First-principles data

Calculations on randomly distributed Ni vacancies in trinickel aluminide (Ni3Al) (Pm-3m) (5.8 per 100 lattice sites, or 8% of the Ni sites, begun with parallel moments, atoms at rest, averaged over directions) with r²SCAN + Kubo-Greenwood on PBEsol geometries (remark: the extrapolation to zero broadening is over 20% unsure; spin-orbit coupling, which is left out, would probably raise it; any ferromagnetism of this host is weak, and may not be real; this functional tends to overestimate metals' moments) yield a spin-resolved residual resistivity for spin aligned with the starting magnetization of 56 μΩ-cm and a ρ_0↓ (↓ = spin antiparallel to the starting moments) of 130 μΩ-cm.